Calculated properties

Pt5Ga3 (Pbam), -1% uniaxial strain along [001] by r²SCAN => longest Ga bond length in the first coordination shell 3.099 Å, strain averaged over the two transverse directions 0.454 %